At the r2SCAN + one-dimensional multiphonon theory with HSE06 coupling level, Mg on Si's site next to interstitial C in 4H-SiC [P63mc] (on the quasi-cubic site of Si, net spin 1 μB at charge +1 and 0 μB at charge 0, in a metastable form at charge 0) (remark: it has rearranged away from the named sites; from an extrapolated curve; such values missed their lab check badly, and real capture can be far faster) shows a direct multiphonon capture cross-section at 300 K (hole capture at charge 0) of 2.7e-15 cm².